The (110) surface of rock-salt LaSe (space group Fm-3m) (8.5 Å film) was studied in GGA-PBEsol, where its DOS within ~0.2 eV of EF equals 0.732 states/eV per atom.
Within r²SCAN+rVV10, the (100) face of BiCuOTe (space group P4/nmm, #129) (6.0 Å thick) (remark: doubtful) is found to have a DOS within ~0.2 eV of EF of 0.145 states/eV per atom.
The (11-20) face of WC-type WN (5.7 Å thick) was studied in GGA-PBE (remark: doubtful), where its DOS within ~0.2 eV of EF equals 0.350 states/eV per atom.